DFT results

Q: What does optB88-vdW//r2SCAN+rVV10 give for the reaction Ru(tmm)(CO)3 → Ru(tmm)(CO)2* + CO (Ru(tmm)(CO)3 = tricarbonyl(trimethylenemethane)ruthenium) at a full inhibitor layer of pivalic acid (bound by tBuCOOH + OH* → C5H9O2* + H2O; 0.7 per nm²) on methyl-terminated amorphous SiO2 with residual OH (2.8 Si-CH3 and 1.4 OH per nm²), a model of SiOCH (1.45 nm² of surface per supercell) (remark: not checked against measurements; a spectator ligand has slipped on or left its metal; from a constrained structure, not a true saddle; one patch of a glass that a learned potential made; the constraint may raise the top; the slab may have a lower form; the true top may be higher)?
A: The transition-state energy (relative to the separated reactants) is 1.46 eV, the activation barrier (from the adsorbed state) is 2.22 eV and the shift of the transition-state energy by the inhibitor (inhibited less uninhibited surface, each at its best site) is 0.51 eV.